| crystal | symmetry | case | theory | remark | result |
|---|---|---|---|---|---|
| technetium trioxide (TcO3) | Pm-3m | - | DFT (LDA) | doubtful | N(E) within ~0.2 eV of E_F 0.241 states/eV per atom |
| HfTiFe2H2 | Amm2 | +1.6% biaxial strain in the (001) plane | DFT (PBEsol) | - | N(E) within ~0.2 eV of E_F 0.804 states/eV per atom; spin polarization around the Fermi energy -8.83 % |